r2SCAN run on tetragonal Al5Rh4Ti [P4/mmm, No. 123] finished: cell parameter a = 2.957 Å, c lattice constant = 15.78 Å
r2SCAN run on trigonal Co5Fe3 [P3m1, No. 156] finished: cell parameter a = 2.486 Å, c lattice constant = 16.77 Å